SrTa2Si4O14 (P2_1) by DFT (r2SCAN) -> density 4.38 g/cm³, cohesive energy 6.74 eV/atom
Ba4SbPO (I4mm) by r2SCAN+rVV10 -> density 5.01 g/cm³, cohesive energy 4.35 eV/atom